{"compound": "Ba₂AuP", "space_group": "Fm3̄m, cubic", "system": "+0.75% biaxial strain in the (111) plane", "method": "MACE-MPA-0 (machine-learned potential)", "cell volume per atom [Å³/atom]": 32}
{"compound": "CdHfN₂", "space_group": "R3̄m, rhombohedral", "method": "GAM", "cell volume per atom [Å³/atom]": 13}
{"compound": "TaPd₂Cu", "space_group": "I4/mmm, tetragonal", "method": "r²SCAN+SOC", "cell volume per atom [Å³/atom]": 15}
{"compound": "Zr2SSeTe2", "space_group": "P3m1", "system": "-1% biaxial strain in the (0001) plane", "method": "r²SCAN+rVV10", "cell volume per atom [Å³/atom]": 27}
{"compound": "ordered InSe₀.₂₅S₀.₇₅", "space_group": "Cm, monoclinic", "method": "r²SCAN+D3(BJ)", "cell volume per atom [Å³/atom]": 27}
{"compound": "stannite Cu₂ZnSiTe₄", "space_group": "I4̄2m, tetragonal", "method": "DFT (r2SCAN)", "cell volume per atom [Å³/atom]": 27}
{"compound": "Pd₂AuIn₃", "space_group": "P3̄m1, trigonal", "method": "DFT (r2SCAN)", "cell volume per atom [Å³/atom]": 18}
{"compound": "BaClBr", "space_group": "Pnma, orthorhombic", "method": "rev-vdW-DF2", "cell volume per atom [Å³/atom]": 33}
{"compound": "NbMnRuIr", "space_group": "F4̄3m, cubic", "system": "-0.5% biaxial strain in the (111) plane", "method": "hybrid DFT (HSE06)", "cell volume per atom [Å³/atom]": 15}
{"compound": "Y₃BiO₇", "space_group": "Cmcm, orthorhombic", "method": "SevenNet-0 (machine-learned potential)", "cell volume per atom [Å³/atom]": 14}
{"compound": "TaMoCo₆", "space_group": "P4/mmm, tetragonal", "method": "DFT-PBEsol", "cell volume per atom [Å³/atom]": 11}
{"compound": "Au2Ge2BiSb", "space_group": "Pm", "system": "-1% uniaxial strain along [001]", "method": "DFT (r2SCAN)", "cell volume per atom [Å³/atom]": 23}